Calculated properties

According to r²SCAN, RbCN3O6 (P21/c) has an electron density of states mass of 18 m_e, an effective density of conduction states at 300 K of 1.9e+21 per cm³, a distance to the next conduction band of 0.00 eV, a hole mass of 36 m_e, a hole density of states mass of 22 m_e and an effective density of valence states at 300 K of 2.5e+21 per cm³.

At the r²SCAN level, the Mg-Pd-Sn compound MgPd$_{8}$Sn$_{2}$ (Immm) shows a plasma frequency of 4.83 eV, a rms Fermi velocity of 6.69 ×10⁵ m/s, a resistivity times mean free path of 15.0 ×10⁻¹⁶ Ω m², a lowest plasma frequency of 4.40 eV, a highest plasma frequency of 5.17 eV and a resistivity times mean free path along best axis of 12.8 ×10⁻¹⁶ Ω m².

At the r²SCAN level, La$_{3}$ONS$_{2}$ (C2/m) shows a bulk modulus of 69 GPa.

At the r²SCAN level, the Sr-La-Pt-Ga compound SrLaPt$_{2}$Ga$_{2}$ (P-3m1) shows a states at the Fermi level of 0.58 per eV per atom.

At the HSE level, KAg$_{2}$YCl$_{6}$ (potassium silver yttrium chloride) (R3) shows a calculated band gap of 4.05 eV.

At the r²SCAN+rVV10 level, LiAgIn2Se4 (I-4) shows an elastic constant (C11) of 53.0 GPa, an elastic constant (C12) of 36.7 GPa, an elastic constant (C13) of 38.6 GPa, an elastic constant (C33) of 54.4 GPa, an elastic constant (C44) of 20.2 GPa and an elastic constant (C66) of 18.9 GPa.

According to HSE, AcP$_{3}$N$_{6}$ (Ibam) has a calculated band gap of 2.79 eV.

At the r²SCAN level, CsNi$_{2}$F$_{6}$ (cesium nickel fluoride) (Fd-3m) shows a mean spins with what they induce (Ni) of 1.5 μB.

At the r²SCAN+rVV10 level, A7 antimony shows an interband ε2 (3 eV) of 12 and an interband ε2 (5 eV) of 4.8.

According to r²SCAN, PuRh$_{2}$Si$_{2}$ (plutonium rhodium silicide) (I4/mmm) has a mean Bader basin volume (Pu) of 19.6 Å³, a mean Bader basin volume (Rh) of 18.0 Å³ and a mean Bader basin volume (Si) of 13.7 Å³.

At the r²SCAN level, the Ni-Pd-Cu compound Ni$_{2}$Pd$_{3}$Cu$_{3}$ (Immm) shows a formation energy of -0.03 eV/atom.

At the r²SCAN level, BaIn3Ga (I4mm) shows a nearest neighbours (In–Ga) of 2.70 Å and a nearest neighbours (Ba–In) of 3.71 Å.

At the HSE level, TlCrMo$_{2}$O$_{8}$ (thallium chromium molybdenum oxide) (P-3m1) shows a calculated band gap of 4.16 eV.

According to r²SCAN, RbKTeO3 (P-3) has an electron mass (in the ab plane) of 1.1 m_e and an electron mass (along c) of 2.1 m_e.

According to r²SCAN+U, NiPtIrO$_{6}$ (nickel platinum iridium oxide) (P-31c) has a states at the Fermi level per eV per atom of its element (Ni 3d) of 0.026, a states at the Fermi level per eV per atom of its element (Pt 5d) of 0.21, a states at the Fermi level per eV per atom of its element (Ir 5d) of 0.20 and a states at the Fermi level per eV per atom of its element (O 2p) of 0.12.

According to r²SCAN+U+rVV10, KTlFeBr$_{5}$ (potassium thallium iron bromide) (C2/c) has a mean Bader charge (K) of 0.86 e, a mean Bader charge (Tl) of 0.72 e, a mean Bader charge (Fe) of 1.42 e and a mean Bader charge (Br) of -0.60 e.

According to r²SCAN, Sc$_{6}$AsN$_{2}$S$_{3}$ (C2/m) has an electrons per atom (filled shells, Sc 3d) of 1.7, a band centre from the Fermi level (filled shells, Sc 3d) of -3.34 eV, an electrons per atom (filled shells, As 4s) of 1.5, a band centre from the Fermi level (filled shells, As 4s) of -11.66 eV, an electrons per atom (filled shells, As 4p) of 4.0 and a band centre from the Fermi level (filled shells, As 4p) of -3.37 eV.

According to r²SCAN, La$_{6}$Rh$_{2}$PtN (lanthanum rhodium platinum nitride) (R3) has an electrons per atom (filled shells, Pt 5d) of 8.9, a band centre from the Fermi level (filled shells, Pt 5d) of -3.74 eV, an electrons per atom (filled shells, N 2p) of 4.0 and a band centre from the Fermi level (filled shells, N 2p) of -2.91 eV.

According to r²SCAN, SrEuAg2Te2F2 (P4mm, #99) has an other spins edge below the valence band top of 1.31 eV and an other spins edge above the conduction band bottom of 0.14 eV.

According to r²SCAN, Ba$_{6}$Sc$_{2}$W$_{3}$O$_{18}$ (barium scandium tungsten oxide) (R-3m) has a field gradient Vzz (Sc) of 0.87 ×10²¹ V/m², a field gradient's asymmetry (Sc) of 0.00, a quadrupole coupling size (Sc) of 4.63 MHz and a highest NQR line (Sc) of 0.991 MHz.

According to r²SCAN, Ca2Pt3ZnSi4 (P-4m2) has a formation energy of -0.87 eV/atom.

At the r²SCAN level, the Li-Y-In compound Li$_{2}$YIn (Fm-3m) shows a volume of 20.0 Å³/atom.

According to r²SCAN+rVV10, Tl$_{2}$GeAs$_{2}$Te$_{6}$ (P-3) has an electrons per atom (filled shells, Tl 6s) of 1.9, a band centre from the Fermi level (filled shells, Tl 6s) of -5.01 eV, an electrons per atom (filled shells, Tl 6p) of 1.2, a band centre from the Fermi level (filled shells, Tl 6p) of -3.94 eV, an electrons per atom (filled shells, Ge 4s) of 1.5 and a band centre from the Fermi level (filled shells, Ge 4s) of -8.97 eV.

At the r²SCAN level, La$_{2}$MgIr$_{4}$P$_{3}$ (lanthanum magnesium iridium phosphide) (P-4m2) shows a mean Bader charge (La) of 1.58 e, a mean Bader charge (Mg) of 1.59 e, a mean Bader charge (Ir) of -0.89 e and a mean Bader charge (P) of -0.40 e.

According to r²SCAN, ZnGa12Al6 (R-3) has a permittivity at 633 nm (ε1) of -34 and a permittivity at 633 nm (ε2) of 25.

At the r²SCAN level, SrPuF$_{5}$ (strontium plutonium fluoride) (C2/c) shows a volume of 14.7 Å³/atom.

At the r²SCAN+rVV10 level, EuPSe3 (P21/c) shows a shear modulus of 18.2 GPa, a Young's modulus of 46.7 GPa, a Poisson ratio of 0.28, a density of 5.41 g/cm³, a hydrostatic bulk modulus of 35.5 GPa and a universal anisotropy index of 0.63.

According to r²SCAN, BaAl(BO$_{3}$)F$_{2}$ (BABF) (P-62c) has a nearest neighbours (B–O) of 1.37 Å, a nearest neighbours (Al–O) of 1.79 Å, a nearest neighbours (Al–F) of 1.84 Å and a nearest neighbours (Ba–F) of 2.87 Å.

At the r²SCAN level, LuCr$_{2}$Si$_{2}$ (lutetium chromium silicide) (I4/mmm) shows a resistivity times mean free path along worst axis of 26.0 ×10⁻¹⁶ Ω m².

According to r²SCAN+rVV10, KHgNbBr$_{6}$ (potassium mercury niobium bromide) (P-31c) has an energy above hull of 114 meV/atom, a cohesive energy of 2.96 eV/atom, a density of 4.21 g/cm³ and a formation energy with spin-orbit coupling of -1.024 eV/atom.

At the r²SCAN+rVV10 level, LiPbLaCl$_{6}$ (lithium lead lanthanum chloride) (P-31c) shows an energy above hull of 90 meV/atom, a cohesive energy of 4.02 eV/atom, a density of 3.74 g/cm³ and a formation energy with spin-orbit coupling of -2.110 eV/atom.

According to r²SCAN+U+rVV10, C$_{6}$H$_{12}$N$_{2}$NiO$_{6}$ (P2$_{1}$) has a field gradient Vzz (Ni) of 11.9 ×10²¹ V/m², a field gradient's asymmetry (Ni) of 0.14, a quadrupole coupling size (Ni) of 46.4 MHz and a highest NQR line (Ni) of 23.3 MHz.